Computed values

At the r²SCAN+rVV10 level, orthorhombic Re4Si2Y [Cmmm, orthorhombic] shows a total magnetic moment per atom of 0.00 μB/atom. According to r²SCAN, monoclinic ordered MgHg0.25Cd0.75ZnAs2 [C2/c, monoclinic] has a largest principal value of the r2SCAN BTE lattice thermal conductivity tensor at 300 K of 0.55 W/(m·K).